DFT results

The reaction Ta-O-H* + SiH3(NiPr2) → Ta-O-SiH3* + HNiPr2 (next cycle's ligand exchange; following O-H* + TaCl5 → O-TaCl4* + HCl and then O-TaCl4* + H2O → O-TaCl3(OH)* + HCl and then O-TaCl3(OH)* + H2O → O-TaCl2(OH)2* + HCl and then O-TaCl2(OH)2* + H2O → O-TaCl(OH)3* + HCl and then O-TaCl(OH)3* + H2O → O-Ta(OH)4* + HCl; the grafted Ta is bonded to one O and one OH of the surface) on (101) face of α-cristobalite (SiO2) bearing 4.9 single silanols (≡Si–OH) per square nanometre (simulation cell of area 1.63 nm²) was studied in r²SCAN+rVV10 (remark: this method missed its lab check on barriers; a barrierless path may exist; a higher saddle may lie on the way; the saddle covers only a later part of the step), where its activation energy measured from the first image of the path equals 0.05 eV, its ΔE‡ relative to separated reactants equals -1.02 eV and its effective barrier with desorption included (largest climb from any state to a later one along the reaction path) equals 0.57 eV.